Calculated properties

reaction Ru(acac)2(CO)2(g) + 19/2 O2(g) → Ru(s) + 6 CO2(g) + 6 CO(g) + 7 H2O(g), acac: acetylacetonate | rev-vdW-DF2 (remark: this method missed its lab check, putting depositions too far uphill) | reaction energy without zero-point or thermal corrections: -32.08 eV | reaction free energy ΔG(T = 200 °C, pi = 1 bar for each gas): -38.33 eV | reaction free energy ΔG(T = 300 °C, pi = 1 bar for each gas): -39.57 eV | reaction free energy ΔG(T = 400 °C, pi = 1 bar for each gas): -40.80 eV
reaction Mo(N(CH3)2)4(g) + 3 (CH3)3CNH2(g) → Mo(s) + 3 CH3C(CH2)CH3(g) + HN(CH3)2(g) + 6 HCN(g) + 10 H2(g) | optB88-vdW//rev-vdW-DF2 (remark: this method missed its lab check, putting depositions too far uphill) | reaction energy without zero-point or thermal corrections: 13.63 eV | reaction free energy ΔG(T = 200 °C, pi = 1 bar for each gas): 0.17 eV | reaction free energy ΔG(T = 300 °C, pi = 1 bar for each gas): -2.07 eV | reaction free energy ΔG(T = 400 °C, pi = 1 bar for each gas): -4.34 eV
the reaction IrH(PF3)4(g) + 1/4 CH3CH2OH(g) → Ir(s) + 4 PF3(g) + 1/2 CH4(g) + 1/4 H2O(g) | rev-vdW-DF2 (remark: this method missed its lab check, putting depositions too far uphill) | reaction energy without zero-point or thermal corrections: 1.58 eV | reaction free energy ΔG(T = 200 °C, pi = 1 bar for each gas): -1.27 eV | reaction free energy ΔG(T = 300 °C, pi = 1 bar for each gas): -1.81 eV | reaction free energy ΔG(T = 400 °C, pi = 1 bar for each gas): -2.35 eV
reaction Rh(C2H4)2(acac)(g) + 43/2 O3(g) → Rh(s) + 7 CO2(g) + 2 CO(g) + 43/2 O2(g) + 15/2 H2O(g), acac: acetylacetonate | RPBE//rev-vdW-DF2 (remark: this method missed its lab check, putting depositions too far uphill) | reaction energy without zero-point or thermal corrections: -74.28 eV | reaction free energy ΔG(T = 200 °C, pi = 1 bar for each gas): -84.86 eV | reaction free energy ΔG(T = 300 °C, pi = 1 bar for each gas): -87.11 eV | reaction free energy ΔG(T = 400 °C, pi = 1 bar for each gas): -89.30 eV
reaction Co(acac)3(g) + 2 SiCl4(g) + 5/2 H2(g) → CoSi2(s) + 2 CH2CO(g) + 7/2 C2H4(g) + 4 CO(g) + 8 HCl(g), acac: acetylacetonate | r2SCAN+rVV10//rev-vdW-DF2 (remark: this method missed its lab check, putting depositions too far uphill) | reaction energy without zero-point or thermal corrections: 17.35 eV | reaction free energy ΔG(T = 200 °C, pi = 1 bar for each gas): 7.03 eV | reaction free energy ΔG(T = 300 °C, pi = 1 bar for each gas): 5.10 eV | reaction free energy ΔG(T = 400 °C, pi = 1 bar for each gas): 3.20 eV
reaction Mo((CH3)3CN)2(N(CH3)2)2(g) + 4 SiH3Cl(g) → MoSi2(s) + (CH3)3CNH2(g) + CH3C(CH2)CH3(g) + 2 CH3NCH2(g) + 2 SiCl2(g) + 5 H2(g) + NH3(g) | r2SCAN+rVV10//rev-vdW-DF2 (remark: this method missed its lab check, putting depositions too far uphill) | reaction energy without zero-point or thermal corrections: 3.10 eV | reaction free energy ΔG(T = 200 °C, pi = 1 bar for each gas): -1.71 eV | reaction free energy ΔG(T = 300 °C, pi = 1 bar for each gas): -2.64 eV | reaction free energy ΔG(T = 400 °C, pi = 1 bar for each gas): -3.57 eV
reaction Ni(iPr-amd)2(g) + 2 SiH4(g) → NiSi2(s) + 2 CH3CH(CH3)NC(CH3)NC(CH3)CH3(g) + 5 H2(g), iPr-amd: N,N'-diisopropylacetamidinate | RPBE//rev-vdW-DF2 (remark: this method missed its lab check, putting depositions too far uphill) | reaction energy without zero-point or thermal corrections: -0.87 eV | reaction free energy ΔG(T = 200 °C, pi = 1 bar for each gas): -3.93 eV | reaction free energy ΔG(T = 300 °C, pi = 1 bar for each gas): -4.47 eV | reaction free energy ΔG(T = 400 °C, pi = 1 bar for each gas): -5.02 eV
reaction 1/2 [RhCl(PF3)2]2(g) + 3/2 SiH2Cl2(g) → RhSi(s) + 2 PF3(g) + 1/2 SiCl2(g) + 3 HCl(g) | optB88-vdW//rev-vdW-DF2 (remark: this method missed its lab check, putting depositions too far uphill) | reaction energy without zero-point or thermal corrections: 1.85 eV | reaction free energy ΔG(T = 200 °C, pi = 1 bar for each gas): -0.78 eV | reaction free energy ΔG(T = 300 °C, pi = 1 bar for each gas): -1.27 eV | reaction free energy ΔG(T = 400 °C, pi = 1 bar for each gas): -1.77 eV
reaction Ru(Me-amd)2(CO)2(g) + 1/3 Si3H8(g) → RuSi(s) + 2 CH3NCCH2(g) + 2 HCN(g) + 2 CO(g) + 13/3 H2(g), Me-amd: N,N'-dimethylacetamidinate | r2SCAN+rVV10//rev-vdW-DF2 (remark: this method missed its lab check, putting depositions too far uphill) | reaction energy without zero-point or thermal corrections: 8.21 eV | reaction free energy ΔG(T = 200 °C, pi = 1 bar for each gas): 1.08 eV | reaction free energy ΔG(T = 300 °C, pi = 1 bar for each gas): -0.16 eV | reaction free energy ΔG(T = 400 °C, pi = 1 bar for each gas): -1.41 eV